| Crystal | Space group | System | Functional | Calculated E_g (direct) [eV] | expt. |
|---|---|---|---|---|---|
| AlGeO3 | P-31m, #162 | - | DD-PBE0+SOC | 6.248 | - |
| BiTaGa2O8 | Cmmm, #65 | in the Ga2TaSbO8 lattice | LC-ωPBE | 7.620 | - |
| Al2S3 (aluminium sulfide) | C2/m, #12 | ε_biax = -3% in the (001) plane | DD-RSH-CAM | 4.217 | unstrained Al2S3 (P61): band gap = 4.1 eV |
| AlBN2 | Cm | +0.5% biaxial strain in the (100) plane | MN15 | 6.313 | - |